Simulation summary

Crystal, Space group, Case, Method, Direction-averaged hole mass mh (harmonic mean) [m_e]
BN, P-6m2, "sheet, 1 layer", GLLB-SC, 0.776
tin(IV) oxide, No. 186, "2D sheet, 2-layer", DFT (LDA), 3.754